DFT results

compound, system, theory, remark, "log₁₀ of the uptake selectivity ratio, TiN(100) over Si₃N₄, at 150 °C", "log₁₀ of the uptake selectivity ratio, TiN(100) over Si₃N₄, at 250 °C", "log₁₀ of the uptake selectivity ratio, TiN(100) over Si₃N₄, at 350 °C"
bare TiN(100) versus amorphous Si3N4 with 4.3 NH2 and 4.3 NH per nm², "initial uptake of bis(1-dimethylamino-2-propoxo)copper with no inhibitor, precursor at 10 Pa", transition-state theory on rev-vdW-DF2//r2SCAN+rVV10 (no better than guessing on published processes), "this method missed its lab check on sticking probabilities; first steps on ideal surfaces, not a film's selectivity; one patch of a glass that a learned potential made; the slab has a lower form; this approach missed its lab check on selectivity; uptake on TiN(100) may be too high", 3.2, 3.5, 4.0